Computed values

| compound | case | functional | remark | q at EF of the electrode [e] | electron transfer to the electrode from the defect (QTAIM/Bader), number of electrons | nearest-neighbor distance of the La atom, to O [angstrom] | Bader charge of the La atom [e] |
|---|---|---|---|---|---|---|---|
| La_Hf in the TiN(001)/a-HfO2/TiN(001) stack | in a-HfO2, 8.5 Å from the outermost atomic plane of the electrode at interface 2, coordinated by 6 O, 8.6×10¹³ cm⁻² | HSE06 | one site in one model | -1 | -0.42 | 2.26 | 2.22 |